crystal & system & theory & remark & result \\
\hline
polar orthorhombic (Pca21) ZrO2 with Ta on 6.25% of the cation sites and N on 3.12% of the anion sites & stress-free, one quasi-random Zr30Ta2O62N2 cell, uniform polarization reversal with the polar and spacer layers swapping roles & DFT (r2SCAN) & not checked against measurements & energy of the switched state referenced to the as-built state, dopants staying on the same sites 10.7 meV per formula unit; spontaneous polarisation along c, taken as half the switched charge 51.8 μC/cm2 \\
ZrO2:Lu (Pca2₁, 6.25% cation-site substitution, 1.56% of O sites vacant for charge balance) & (111)-oriented film at -2% epitaxial strain, biaxial, one Zr30Lu2O63 special quasirandom structure, uniform switching through the t-phase & DFT-LDA & not checked against measurements & energy of the switched state referenced to the as-built state, dopants staying on the same sites 6.9 meV per formula unit; spontaneous polarisation along c, taken as half the switched charge 53.0 μC/cm2 \\
C-doped Pca2₁ HfO2 with C substituting on 3.12% of the anion sublattice and compensating O vacancies on 3.12% of O sites & mechanically free Hf32C2O60 cell, single-domain switching, spacer layers turning polar and polar layers nonpolar & DFT (PBEsol) & not checked against measurements; an electronic state is unsure & energy of the switched state referenced to the as-built state, dopants staying on the same sites 36.6 meV per formula unit; spontaneous polarisation along c, taken as half the switched charge 45.8 μC/cm2 \\
Sb-doped wurtzite GaN with Sb on 16.7% of cation sites & σ = 0, Ga40Sb8N48 SQS (one configuration), homogeneous P reversal, wurtzite → h-BN-like → inverted wurtzite & DFT (r2SCAN) & not checked against measurements; an electronic state is unsure; a structure has almost no gap, so the k-mesh may be too coarse & energy of the switched state referenced to the as-built state, dopants staying on the same sites 9.8 meV per formula unit \\
Hf0.5Zr0.5O2 (Pca2₁) doped with Ti at 12.5% of the cation sublattice & (001)-oriented film at +2% epitaxial strain, biaxial, one Hf14Zr14Ti4O64 special quasirandom structure, uniform switching in which polar layers become spacers and vice versa & r²SCAN+rVV10 & not checked against measurements & energy of the switched state referenced to the as-built state, dopants staying on the same sites -4.9 meV per formula unit; spontaneous polarisation along c, taken as half the switched charge 37.6 μC/cm2 \\
polar orthorhombic (Pca21) HfO2 with Ce on 6.25% of the cation sites & (001) film at +3% biaxial strain, one quasi-random Hf30Ce2O64 cell, uniform polarization reversal through the tetragonal structure & DFT-LDA & not checked against measurements; the tetragonal structure is no minimum here, so the path may pass by others & energy of the switched state referenced to the as-built state, dopants staying on the same sites 3.1 meV per formula unit; spontaneous polarisation along c, taken as half the switched charge 44.5 μC/cm2 \\
polar orthorhombic (Pca21) Hf0.75Zr0.25O2 with Sr on 3.12% of the cation sites and compensating vacancies on 1.56% of the O sites & stress-free, one quasi-random Hf23Zr8SrO63 cell, uniform polarization reversal with the polar and spacer layers swapping roles & r²SCAN+rVV10 & not checked against measurements & energy of the switched state referenced to the as-built state, dopants staying on the same sites 21.8 meV per formula unit; spontaneous polarisation along c, taken as half the switched charge 49.0 μC/cm2 \\
polar orthorhombic (Pca21) ZrO2 with Sc on 6.25% of the cation sites, compensating vacancies on 1.56% of the O sites and uncompensated vacancies on 3.12% of the O sites & stress-free, one quasi-random Zr30Sc2O61 cell, uniform polarization reversal with the polar and spacer layers swapping roles & DFT-LDA & not checked against measurements & energy of the switched state referenced to the as-built state, dopants staying on the same sites 15.8 meV per formula unit; spontaneous polarisation along c, taken as half the switched charge 55.4 μC/cm2 \\
Pca2₁ HfO2 with Y on 12.5% and W on 6.25% of the cation sites & at zero stress, one Hf26Y4W2O64 SQS realization, spatially uniform switching, roles of polar and spacer layers exchanged & DFT (PBEsol) & not checked against measurements & energy of the switched state referenced to the as-built state, dopants staying on the same sites 5.8 meV per formula unit; spontaneous polarisation along c, taken as half the switched charge 49.1 μC/cm2 \\
Pca2₁ HfO2 with Ca on 6.25% and W on 6.25% of the cation sites & at zero stress, one Hf28Ca2W2O64 SQS realization, spatially uniform switching, roles of polar and spacer layers exchanged & r²SCAN+rVV10 & not checked against measurements & energy of the switched state referenced to the as-built state, dopants staying on the same sites -4.0 meV per formula unit; spontaneous polarisation along c, taken as half the switched charge 53.7 μC/cm2 \\
HfO2:In (Pca2₁, 6.25% cation-site substitution, 1.56% of O sites vacant for charge balance) & (111)-oriented film at 0% epitaxial strain, biaxial, one Hf30In2O63 special quasirandom structure, uniform switching in which polar layers become spacers and vice versa & DFT (r2SCAN) & not checked against measurements & energy of the switched state referenced to the as-built state, dopants staying on the same sites 7.9 meV per formula unit; spontaneous polarisation along c, taken as half the switched charge 48.5 μC/cm2 \\
HfO2:Al (Pca2₁, 12.5% cation-site substitution, 3.12% of O sites vacant for charge balance) & (111)-oriented film at -2% epitaxial strain, biaxial, one Hf28Al4O62 special quasirandom structure, uniform switching in which polar layers become spacers and vice versa & r²SCAN+rVV10 & not checked against measurements; a more distorted form of the stress-free polar phase is lower & energy of the switched state referenced to the as-built state, dopants staying on the same sites -21.1 meV per formula unit; spontaneous polarisation along c, taken as half the switched charge 38.2 μC/cm2; out-of-plane spontaneous polarization 22.8 μC/cm2 \\